{"formula": "monoclinic Nb4Hf2B2C3", "sg": "C2", "xc": "PET-OMat-S (machine-learned potential)", "average volume per atom [Å³/atom]": 13.2}
{"formula": "Cr3Si-type AlMo3", "case": "Al-site Ga (Ga_Al), 1 of 8 replaced", "xc": "DFT (PBEsol)", "ΔE_sub [eV]": 0.18}